MnInF$_{3}$ (Ama2), (100) facet, t$_{film}$ = 4.1 Å by DFT (PBEsol) (remark: not the ground state) → E$_{vac}$ − E$_{CBM}$ 2.99 eV
Al$_{3}$RhIr$_{2}$ (P4/mmm) by r2SCAN+SOC → near-Fermi-level density of states (DOS, window half-width ≈ 0.4 eV) 0.269 states/eV per atom
Si3C4 (Imm2), B substituting for C (site 6 of 8), 6.25% B by r2SCAN meta-GGA → near-Fermi-level density of states (DOS, window half-width ≈ 0.4 eV) 0.034 states/eV per atom
Pt$_{4}$TiZr$_{2}$Si$_{4}$ (Immm) by HSE06 hybrid DFT → enthalpy of formation -1.09 eV/atom
PdRh$_{2}$Ru (R$\bar{3}$m), (11$\bar{2}$0) facet, t$_{film}$ = 8.0 Å by PET-OMat-S (machine-learned potential) → surface energy γ 2.24 J/m2
SnTi$_{4}$Te$_{8}$ (R$\bar{3}$m), V$_{\mathrm{Ti}}$ (q = 0) center (site 2 of 2), pure-element reservoirs, 26-atom supercell by r2SCAN+D3(BJ) (remark: doubtful: it includes the strain energy of another functional's geometry) → formation energy 3.03 eV
alpha-Mg$_{2}$C$_{3}$, Sn$_{\mathrm{Mg}}$ center, 1-in-12 replacement by DFT-LDA → calculated widest gap in the density of states around E$_{F}$ 1.488 eV, calculated occupied-unoccupied gap 1.488 eV
LaSe$_{2}$ (Pma2), As$_{\mathrm{Se}}$ center (site 4 of 4), 1-in-16 replacement by r2SCAN meta-GGA → unit-cell edge length a 8.475 angstrom, lattice parameter b 4.253 angstrom, c-axis length 8.714 angstrom, average distance from the dopant site to its 2 nearest neighbors 2.486 angstrom, relative variation of the volume per atom -0.456 %
TaV3Pt8Ni4 (I222) by DFT (PBEsol) → near-Fermi-level density of states (DOS, window half-width ≈ 0.4 eV) 0.888 states/eV per atom, spin polarization P close to the Fermi level 3.27 %, max. atomic spin moment m$_{s}$ 0.414 μ_B, energy of mixing ΔE$_{mix}$ (reference states: TaPt$_{2}$Ni and VPt$_{2}$Ni, both in space group I$\bar{4}$m2) 5.837 meV per atom
Heusler MnFe2Al (Fm-3m), (110) surface, 7.9 Å film by vdW-DF-cx (remark: not the ground state; doubtful: it includes the strain energy of another functional's geometry) → surface energy γ 3.19 J/m2
HgNaPO$_{4}$ (Cmcm) by DFT-LDA → calculated occupied-unoccupied gap 1.525 eV
Sn$_{4}$Rh$_{3}$ (C2/m), (100) facet, t$_{film}$ = 18.8 Å by r2SCAN meta-GGA → surface energy γ 1.53 J/m2
CoB (I41/amd), (110) surface, 6.2 Å film by DFT (PBEsol) → surface energy γ 2.47 J/m2
ZrNbGa (I4/mmm), (100) surface, 5.7 Å film by HSE06 hybrid DFT → near-Fermi-level density of states (DOS, window half-width ≈ 0.2 eV) 0.855 states/eV per atom
Ba2Al3 (P-1), Sn substituting for Al (site 1 of 2), 1 in 18 by HSE06 hybrid DFT → near-Fermi-level density of states (DOS, window half-width ≈ 0.4 eV) 0.472 states/eV per atom
CoHfSi (Pnma) by DFT-LDA → near-Fermi-level density of states (DOS, window half-width ≈ 0.4 eV) 0.685 states/eV per atom